Simulation summary

N on Si's site next to Se on Si's site in diamond cubic Si (Fd-3m) (charge 0, spin 1/2, about C3v symmetry, nucleus: Si with 4 Si at 2.35 to 2.41 Å, 5.91 Å from the atom with the most spin, mean of 6 alike) was studied in HSE06 hybrid DFT (remark: the cell is far too small for this state; sensitive to the k-mesh), where its Voronoi spin population of the atom equals 0.007 electrons, its s contribution to the site's PAW-sphere spin magnetisation equals 0.002 electrons and its PAW-sphere p spin population of the atom equals 0.001 electrons. Within HSE06 hybrid DFT, a substitutional lead impurity at the silicon site in beta-Si3N4 (P6_3/m, No. 176) (charge -1, spin 1/2, about Cs symmetry, nucleus: Si with 4 N at 1.70 to 1.73 Å, 5.89 Å from the atom with the most spin, mean of 2 alike) (remark: this charge is never the stable one) is found to have a Voronoi spin population of the atom of 0.003 electrons, a s contribution to the site's PAW-sphere spin magnetisation of 0.001 electrons and a PAW-sphere p spin population of the atom of 0.001 electrons. Within DD-PBE0 on HSE06 geometries, a pair made of a substitutional calcium impurity at the hafnium site and the oxygen vacancy in m-HfO2 (charge +1, spin 1/2, on the O site with 3 Hf at a mean 2.08 Å, about C1 symmetry, nucleus: Hf with 7 O at 2.02 to 2.24 Å, 2.12 Å from the atom with the most spin) (remark: this charge is never the stable one) is found to have a Voronoi spin population of the atom of -0.011 electrons. A substitutional selenium impurity at the carbon site in 4H-SiC (P6_3mc, No. 186) (4H polytype, charge +1, spin 1/2, on the hexagonal site of C, about Cs symmetry, nucleus: Se with 4 Si at 2.24 to 2.35 Å, part of the defect, 2.35 Å from the atom with the most spin) was studied in HSE06 hybrid DFT, where its Voronoi spin population of the atom equals 0.022 electrons, its s contribution to the site's PAW-sphere spin magnetisation equals 0.008 electrons, its PAW-sphere p spin population of the atom equals 0.005 electrons and its integrated d spin density inside the atomic PAW sphere equals 0.002 electrons. Within r2SCAN on HSE06 geometries, Y on Hf's site in HfZrO4 (Pc) (polar orthorhombic phase, Hf and Zr in alternate (001) planes, charge 0, spin 1/2, about C1 symmetry, nucleus: Y with 7 O at 2.15 to 2.43 Å, part of the defect, 4.66 Å from the atom with the most spin) (remark: a lower, rearranged state exists; the defect's images may have set the spin's place) is found to have a Voronoi spin population of the atom of 0.003 electrons. A pair made of a substitutional hafnium impurity at the zirconium site and a substitutional silicon impurity at the zirconium site in baddeleyite (ZrO2) (charge -1, spin 1/2, about C1 symmetry, nucleus: Hf with 7 O at 2.04 to 2.26 Å, part of the defect, 3.45 Å from the atom with the most spin) was studied in PBEsol on HSE06 geometries, where its Voronoi spin population of the atom equals 0.011 electrons. In on Ga's site next to Mn on Ga's site in wurtzite GaN (P63mc) (charge +2, spin 1, about C1 symmetry, nucleus: Mn with 4 N at 1.78 to 1.82 Å, part of the defect and with the most spin) was studied in DD-PBE0 on HSE06 geometries, where its Voronoi spin population of the atom equals 2.077 electrons. A pair made of a substitutional zinc impurity at the tin site and a substitutional zinc impurity at the tin site in rutile SnO2 (charge -3, spin 1/2, about Cs symmetry, nucleus: Sn with 6 O at 2.01 to 2.10 Å, 3.69 Å from the atom with the most spin) was studied in r2SCAN on HSE06 geometries, where its Voronoi spin population of the atom equals 0.000 electrons. Within HSE06 hybrid DFT, a pair made of a substitutional boron impurity at the silicon site and a substitutional boron impurity at the silicon site in hafnon (HfSiO4) (charge -1, spin 1/2, about C1 symmetry, nucleus: Si with 4 O at 1.62 to 1.63 Å, 3.21 Å from the atom with the most spin) (remark: this charge is never the stable one) is found to have a Voronoi spin population of the atom of 0.000 electrons. A substitutional palladium impurity at the silicon site in zincblende Si0.5Ge0.5 (an ordered alloy, charge -1, spin 1/2, about C1 symmetry, nucleus: Ge with 4 Si at 2.40 Å, 5.96 Å from the atom with the most spin) was studied in PBEsol on HSE06 geometries (remark: not the lowest state that a search found; the ground state is unsure; sensitive to the k-mesh), where its Voronoi spin population of the atom equals 0.018 electrons. Within r2SCAN on HSE06 geometries, a manganese interstitial in Ge (at the measured lattice, charge +1, spin 2, about C3v symmetry, nucleus: Mn with 10 Ge at 2.46 to 2.89 Å, part of the defect and with the most spin) is found to have a Voronoi spin population of the atom of 3.829 electrons. Within DD-PBE0 on HSE06 geometries, Ru on Al's site in wurtzite AlN (P63mc) (charge -1, spin 1, about C3v symmetry, nucleus: Ru with 4 N at 2.11 to 2.13 Å, part of the defect and with the most spin) (remark: the ground state is unsure) is found to have a Voronoi spin population of the atom of 1.465 electrons. W on Ga's site in zinc-blende GaP (F-43m) (charge +1, spin 1, about Td symmetry, nucleus: P with 4 Ga at 2.35 to 2.37 Å, 4.54 Å from the atom with the most spin, mean of 12 alike) was studied in HSE06 hybrid DFT, where its Voronoi spin population of the atom equals 0.004 electrons and its PAW-sphere p spin population of the atom equals 0.002 electrons.